Calculations on a neutral Sb-on-As antisite in As2 In6 P3 Sb1 [P-4m2] (24-atom cell, from the pure elements) with LDA (remark: doubtful: it includes the strain energy of another functional's geometry) yield a defect formation energy of 0.3 eV.

With MACE-MPA-0 (machine-learned potential), we obtain for a neutral V-on-Si antisite (next to 1 Co and 3 Ni) in V2CoNiSi2 [R3m] (24-atom cell, from the pure elements) a defect formation energy of 3.0 eV.

Calculations on the neutral Ge self-interstitial in Ge1 Si11 [P3m1] (48-atom cell, Si-rich) with MS2 (remark: doubtful: it includes the strain energy of another functional's geometry) yield a defect formation energy of 3.1 eV.

With r2SCAN, we obtain for the neutral Pd self-interstitial in Cd1 La2 Pd2 [P4/mbm] (30-atom cell, from the pure elements) (remark: doubtful: it includes the strain energy of another functional's geometry) a defect formation energy of 0.3 eV.

With LDA, we obtain for a neutral vacant N site (site 4 of 6) in ordered Ga0.5Al0.5B2N3 [Cm] (36-atom cell, from the pure elements) (remark: doubtful: it includes the strain energy of another functional's geometry) a defect formation energy of 5.4 eV.

With PBEsol, we obtain for a neutral vacant Ti site in half-Heusler TiPtSn (24-atom cell, from the pure elements) a defect formation energy of 3.9 eV.

Calculations on a neutral vacant S site (site 1 of 3) in ordered SnS1.5Se0.5 [P3m1] (24-atom cell, from the pure elements) with r²SCAN+D3(BJ) (remark: doubtful: it includes the strain energy of another functional's geometry) yield a defect formation energy of 2.1 eV.

With SevenNet-0 (machine-learned potential), we obtain for a neutral Cu-on-Pt antisite in L11 PtCu [R-3m] (32-atom cell, Cu-rich) a defect formation energy of -0.1 eV.

With PBE, we obtain for a neutral vacant Ti site in ordered TiSi0.5Ge0.5 [P2/m] (24-atom cell, from the pure elements) a defect formation energy of 1.8 eV.

With PBE, we obtain for a neutral O interstitial defect in C15 KBi2 (24-atom cell, Bi-rich) (remark: doubtful: the k-mesh, or the interpolation on it, may be too coarse) a defect formation energy of -1.2 eV.

Calculations on a neutral vacant Al site (next to 3 As and 1 P) in Al3 As2 P1 [P3m1] (24-atom cell, from the pure elements) with PET-OMat-S+D3(BJ) (machine-learned potential) yield a defect formation energy of 4.1 eV.

With LDA, we obtain for a neutral Hf vacancy (8-fold site) in Hf2SnSiO8 [I-4m2] (24-atom cell, from the pure elements) a defect formation energy of 18.7 eV.

With rVV10, we obtain for a neutral vacant Sn site in Bi1 Sb1 Sn1 Te4 [C2/m] (42-atom cell, from the pure elements) a defect formation energy of 1.4 eV.

With MACE-MPA-0 (machine-learned potential), we obtain for a neutral Nb vacancy in NbMoSe4 [P-6m2] (24-atom cell, from the pure elements) (remark: doubtful: it includes the strain energy of another functional's geometry) a defect formation energy of 4.2 eV.

With PBE, we obtain for a neutral Mg vacancy in MgZnF4 [Cmmm] (24-atom cell, from the pure elements) (remark: doubtful: it includes the strain energy of another functional's geometry) a defect formation energy of 11.4 eV.

With PBEsol, we obtain for a neutral vacant Ir site in Ir1 Pd1 Si4 Ti2 [Pm] (32-atom cell, from the pure elements) a defect formation energy of 2.0 eV.

With PBEsol, we obtain for a neutral H interstitial in Si3Ge3N8 [R3] (28-atom cell, from the pure elements) a defect formation energy of 2.3 eV.

Calculations on a neutral vacant Ge site in Ge1 Hf1 Te4 [Cmc2_1] (36-atom cell, from the pure elements) with r²SCAN+rVV10 (remark: doubtful: it includes the strain energy of another functional's geometry) yield a defect formation energy of 1.3 eV.

With PBE, we obtain for a neutral vacant Sb site (site 3 of 4) in ordered Ga0.8Al0.2P0.2Sb0.8 [Cm] (30-atom cell, from the pure elements) (remark: doubtful) a defect formation energy of 2.5 eV.

With r2SCAN, we obtain for a neutral Sc-on-Ga antisite (site 1 of 2) in Sc3InGa2N6 [Cm] (24-atom cell, from the pure elements) a defect formation energy of -4.0 eV.

Calculations on a neutral vacant Pb site in ordered PbS0.5Se0.5 [R-3m] (28-atom cell, from the pure elements) with PET-OMAD-S (machine-learned potential) yield a defect formation energy of 1.8 eV.

Calculations on the neutral N self-interstitial in Ga2 N3 Y1 [P3m1] (24-atom cell, from the pure elements) with PBE yield a defect formation energy of 2.2 eV.

With rev-vdW-DF2, we obtain for a neutral Ge-on-Te antisite (next to 6 Ge) in ScGe2SbTe5 [P3m1] (36-atom cell, from the pure elements) a defect formation energy of 1.6 eV.

With WC, we obtain for a neutral H interstitial defect in ordered Sn0.25Ge0.75 [R3m] (28-atom cell, Sn-rich) (remark: doubtful: it includes the strain energy of another functional's geometry) a defect formation energy of 1.1 eV.